Calculated properties

According to GGA-PBEsol, lithium gold sulfide (LiAuS) (Cmcm) has an effective mass of electrons of 0.39 m_0.
According to DFT-LDA, Y2Rh3Ge (R-3m) has a density of states within about 0.4 eV of the Fermi energy of 0.532 states/eV per atom.
At the HSE level, hafnium zirconium oxide (HfZrO4) (I-4m2) shows a theoretical direct gap E_g,dir of 5.942 eV.
At the r²SCAN level, magnesium zinc tin oxide (Mg3ZnSn2O8) (P-3m1) shows a theoretical direct gap E_g,dir of 2.278 eV.